Cl on O's site in amorphous InGaZnO4 of low density (5.24 g/cm³), at an O site originally bonded to Zn at 1.99 Å, Zn at 2.00 Å, In at 2.05 Å, In at 2.16 Å, Fermi level at the conduction band minimum, against ½Cl2 and ½O2 / HSE06 (remark: a learned potential made the glass; not checked against measurements; one site in one model; includes a lasting rearrangement of the glass) / energy of formation for charge state +1 1.33 eV